DFT results

KMgBiCl6 in P312, at 3 GPa by DFT (r2SCAN) => hole effective mass (harmonic mean over directions) 2.517 m_e
Sc2Si4O11 in P-1, +1.6% uniaxial strain along [100], other dimensions held by r2SCAN+D3(BJ) (remark: doubtful) => electron band mass 1.52 m_e
Mn6Fe3Co2Ni in Cm, +1.5% biaxial strain in the (001) plane by MEAM (force field) => atomic volume 11.9 Å³ per atom
B1 zinc oxide by GW (G0W0 from HSE06) => calculated band-gap energy 3.03 eV [measured: ZnO (phase not stated): band gap = 3.37 eV (intrinsic ZnO)]